First-principles data

DFT-r2SCAN gives CaLa2CoO6 (R-3) a density of states within about 0.4 eV of the Fermi level of 0.331 states/eV per atom, a spin polarisation near the Fermi level of -98.13 % and a largest spin moment on one atom of 0.797 μB.

DFT-r2SCAN gives the point defect Re_Ga in delafossite CuGaO2 (R-3m) (doped with 7.69% rhenium) a lattice constant a of 2.989 Å, a lattice constant c of 17.18 Å, a mean distance from the doped site to its 6 nearest neighbours of 2.050 Å and a change in volume per atom of 1.729 %.

DFT-r2SCAN predicts that the (001) surface of Y2NiAl4Si2 (I4/mmm) (9.5 Å film) has a surface energy of 1.23 J/m2.

AM05 gives the point defect Au_Pt (next to 11 Pt and 1 Ti) in Pt8 Ti1 (I4/mmm) (doped with 4.17% gold) a density of states within about 0.4 eV of the Fermi level of 0.847 states/eV per atom.